- Si0.5Ge0.5(100)-(2×1), with one Cl on each dimer atom, one impact of a neutral 5 eV H atom, incident along the normal, on a line that passes 0.53 Å from Cl 2.0 Å above the top and 1.22 Å from Ge at the top, slab at 0 K, at the moment of the greatest force on the projectile: r2SCAN molecular dynamics (remark: one trajectory, not a mean) force on the incident particle 24.2 eV/Å, projectile–Cl nearest-neighbor distance 0.98 angstrom, projectile depth d below the host's uppermost atom (d < 0 above it) -2.82 angstrom, kinetic energy of the projectile 1.63 eV